* Rh2NiAl (110) (#225), 10.4-Å-thick slab: PBEsol work function 4.98 eV
* Li2OsCl6 (#148), two-dimensional structure, 2 ML: rVV10 net spin moment 0.22 μB per atom
* Ni3Ge (100) (#139), 7.2-Å-thick slab: LDA DOS near EF (about ±0.2 eV) 1.135 states/eV per atom
* LiH2SeI (#51), antimony-on-selenium substitution, 1 in every 8 substituted: LDA calculated widest gap in the density of states around EF 1.650 eV, calculated E_gap (HOMO-LUMO) 0.471 eV
* CoCu3Al4 (110) (#123), 8.2-Å-thick slab: HSE06 (remark: doubtful: it includes the strain energy of another functional's geometry) γ_surf 1.19 J/m2
* BaTa4O6 (#123), zirconium-on-barium substitution, 1 in every 4 substituted: r²SCAN+rVV10+SOC ΔE_sub 4.71 eV
* NbPd14Al (P4/mmm), neutral Pd vacancy (site 4 of 5), 32-atom cell, from the pure elements: r²SCAN+SOC (remark: doubtful: it includes the strain energy of another functional's geometry) formation energy E_f 1.22 eV
* MgCu5 (#155), neutral nitrogen in an interstitial position, 24-atom host supercell: r2SCAN displacement d_max of the most displaced host atom 0.198 Å
* zirconium titanate (ZrTiO4) (#13): r2SCAN atomic volume 10.6 Å^3/atom
* Mg3VO4 (Pm-3m), neutral V-on-Mg antisite, 32-atom cell, from the pure elements: HSE06 (remark: doubtful: it includes the strain energy of another functional's geometry) formation energy E_f 0.66 eV
* CsCl-type ruthenium aluminide, rhenium-on-aluminum substitution, 1 in every 16 substituted: LDA DOS near EF (about ±0.4 eV) 0.687 states/eV per atom
* chalcopyrite AgGaSe2 (I-42d), Ge substituting for Se, 6.25% Ge: HSE06 calculated widest gap in the density of states around EF 0.939 eV, calculated E_gap (HOMO-LUMO) 0.939 eV; vs expt.: undoped AgGaSe2 (I-42d): band gap 1.83 eV (direct)
* LaZr8 (I4/mmm): r2SCAN DOS near EF (about ±0.4 eV) 1.341 states/eV per atom
* Ti6Ir7Al16 (#225), iron-on-iridium substitution (site 2 of 2), 1 in every 7 substituted: PBEsol DOS near EF (about ±0.4 eV) 0.631 states/eV per atom, spin polarization around the Fermi energy -6.24 %, total spin magnetic moment of the cell 0.835 μB, maximum site-projected spin moment 0.619 μB
* Zn8SSeTe6 (Pmm2): r2SCAN cell parameter a 8.457 Å, unit-cell edge length b 8.464 Å, c lattice constant 5.939 Å
* La2YNi2B2N3 (#139): PBEsol heat of formation -1.15 eV/atom